[DFT (PBE)] VNi5Cd2C2 [P4/mbm]: magnetic moment = 0.0 μB per atom
[r2SCAN meta-GGA] Pb2FeNbO6 [P4/mmm]: magnetic moment = 0.5 μB per atom
[DFT (PBE)] Gd2MnAlO6 [R-3], under an applied pressure of 4 GPa: magnetic moment = 1.8 μB per atom
[RPBE] SrCaTiMnO6 [Pmmm], +1.5% (001) biaxial strain: magnetic moment = 0.3 μB per atom